{"formula": "beta1-Cu3Al", "sg": "Fm-3m", "case": "-0.75% biaxial strain in the (110) plane", "xc": "r2SCAN", "volume [Å³ per atom]": 12}
{"formula": "Pd2CuSn", "sg": "Fm-3m", "xc": "BEEF-vdW", "volume [Å³ per atom]": 16}